r2SCAN meta-GGA predicts that Ag2BiGaS4 in #82 (remark: doubtful) has a mean electron effective mass of 0.72 m_e. SCAN predicts that Ca4SnGeP4 in Cm has a mean electron effective mass of 0.31 m_e. DFT (PBEsol) gives Mg2Cd2Hg2Te5S in #5 a mean electron effective mass of 0.06 m_e. r²SCAN+rVV10 gives Mg5Sn3Se8 in #166 a mean electron effective mass of 0.23 m_e. rVV10 gives Hf2PtS3Se3 in #156 a mean electron effective mass of 0.46 m_e. DFT-LDA gives Y2ScInN4 in Pmmm a mean electron effective mass of 0.20 m_e. rev-vdW-DF2 gives IrTeI in P3m1 (remark: doubtful: two programs disagree under rev-vdW-DF2) a mean electron effective mass of 0.42 m_e. optB88-vdW gives LuScCCl2 in P2/m a mean electron effective mass of 0.54 m_e. HISS predicts that ZnGaAlS3O in P1 has a mean electron effective mass of 0.30 m_e. rMGGAC gives NaPSe2 in #166 a mean electron effective mass of 0.20 m_e. r²SCAN+D3(BJ) predicts that BaGe2O5 in #2 has a mean electron effective mass of 0.34 m_e. r2SCAN meta-GGA gives Li2ZnI4 in #65 a mean electron effective mass of 0.45 m_e. r²SCAN+SOC predicts that Na4Cu2PSb in #38 has a mean electron effective mass of 0.26 m_e. N12 gives InPS2Se2 in #1 a mean electron effective mass of 0.33 m_e. rVV10 gives Hg2AsI2 in #2 a mean electron effective mass of 0.36 m_e. DFT (PBEsol) gives B7NP6 in #119 a mean electron effective mass of 0.32 m_e. r²SCAN+rVV10 predicts that Pb3Sn3Se2S4 in P1 (remark: doubtful) has a mean electron effective mass of 0.25 m_e. HLE16 gives K2ZrH6 in #189 a mean electron effective mass of 1.63 m_e. DFT-LDA gives Zn4S2SeTe in #82 a mean electron effective mass of 0.12 m_e. r2SCAN meta-GGA gives KIn3F4 in #6 a mean electron effective mass of 0.61 m_e. v2-sregTM gives β-BaHfP2O8 a mean electron effective mass of 0.72 m_e. r2SCAN meta-GGA predicts that Cd4SSeTe2 in I-42m has a mean electron effective mass of 0.10 m_e. rVV10 predicts that CaNaSCl in #160 has a mean electron effective mass of 0.37 m_e. DFT (PBEsol) gives BaBSe3 in P1 a mean electron effective mass of 0.94 m_e.